Computed values

Q: What does r2SCAN+rVV10 give for the reaction P-O + H2S → P-SH + H-O of one molecule with one P-O bond in borophosphosilicate glass with three B and two P to 14 Si (modelled as Si28B6P4O75) (at one 1.57 Å bond picked for a low transition state and for a low product, with the attacked P bonded to 4 O, and the leaving O to 1 P and 1 Si at an angle of 151° to the bond, in the product) (remark: the glass is a bond-switching model)?
A: The Bader atomic charge Q of the attacked phosphorus centre is 3.34 e, the AIM charge on the departing oxygen atom is -1.51 e, the net atomic charge of the molecule's S from Bader analysis is -0.36 e and the AIM charge on the hydrogen atom being transferred is 0.69 e.

Task: estimate the r2SCAN+rVV10 result for the reaction P-O + H2S → P-SH + H-O of one molecule with one P-O bond in phosphorus-doped oxide (PSG) with 1 P per 8 Si (Si₃₂P₄O₇₄ cell) (at one 1.58 Å bond picked for a low transition state, with the attacked P bonded to 4 O, and the leaving O to 1 P and 1 Si at an angle of 143° to the bond, before the molecule comes) (remark: the glass is a bond-switching model).
Answer: Bader atomic charge Q of the attacked phosphorus centre 3.77 e and AIM charge on the departing oxygen atom -1.61 e